Simulation summary

Calculations on the reaction O-H* + SiMe2(nBu)(NMe2) → O-SiMe2(nBu)* + HNMe2 (SiMe2(nBu)(NMe2) = butyl(dimethylamino)dimethylsilane) on methyl-functionalized amorphous SiO2 (model of SiOCH) with 2.8 Si-CH3/nm² and 1.4 OH/nm² (surface cell area 1.45 nm², p = 10 Pa) with transition-state theory on rev-vdW-DF2//r2SCAN+rVV10 (remark: this method missed its lab check on sticking probabilities; one patch of a glass that a learned potential made; the slab may have a lower form) yield a log10 of the net turnover frequency in s⁻¹ at 150 °C, neglecting competing reactions of -0.1, a log10 of the net turnover frequency in s⁻¹ at 250 °C, neglecting competing reactions of -0.8, a log10 of the net turnover frequency in s⁻¹ at 350 °C, neglecting competing reactions of -1.3 and a log10 of the net turnover frequency in s⁻¹ at 450 °C, neglecting competing reactions of -1.6.